First-principles data

Crystal & System & Functional & Remark & Result \\
\hline
am-In2O3 & O atom (bonded to 4 In at 2.07 to 2.23 Å), pristine, quenched model 6 & HSE06 on r2SCAN geometries & such values missed their lab check; a learned potential made the glass & quadrupole coupling C_Q of ¹⁷O -3.27 MHz \\
gaseous Cp & name: cyclopentadienyl radical & binary-encounter-Bethe (BEB) theory on G0W0 levels//ωB97X-D3(BJ) & not checked against measurements & total electron-impact ionization cross section at 70 eV 12.0 Å²; total electron-impact ionization cross section at 100 eV 11.6 Å²; total electron-impact ionization cross section at 200 eV 9.11 Å²; total electron-impact ionization cross section at 500 eV 5.30 Å²; total electron-impact ionization cross section at 1000 eV 3.20 Å² \\